First-principles data

[rVV10] tetrafluorobenzene [P2₁/c], at a pressure of 4 GPa: lowest zone-center optical phonon frequency (negative if imaginary) = 54.49 cm^-1